[DFT (r2SCAN)] Ga(OH)2F [C2]: electron effective mass = 0.42 electron masses
[r²SCAN+rVV10] LiAlC [R-3m]: bulk modulus = 114 GPa